HSE06 + transition-state theory with r2SCAN prefactors predicts that V_O defect in amorphous InGaZnO₄ generated with a cooling rate of 270 K/ps (S2 (168-atom structural model)) (remark: a learned potential made the glass; not checked against measurements; corrected for the glass's own relaxation) has a log10 of the defect's diffusivity in cm²/s (at 100 °C, Fermi level at the conduction band minimum, with trapping at charge 0) of -20.6, a log10 of the defect's diffusivity in cm²/s (at 200 °C, Fermi level at the conduction band minimum, with trapping at charge 0) of -15.9, a log10 of the defect's diffusivity in cm²/s (at 300 °C, Fermi level at the conduction band minimum, with trapping at charge 0) of -13.0 and a log10 of the defect's diffusivity in cm²/s (at 400 °C, Fermi level at the conduction band minimum, with trapping at charge 0) of -11.1.